MnN2Si in #33 / PBE+U / maximum spin magnetic moment on a single atom 4.457 μB
cubic EuO3Ti / DFT (PBEsol) / maximum spin magnetic moment on a single atom 6.492 μB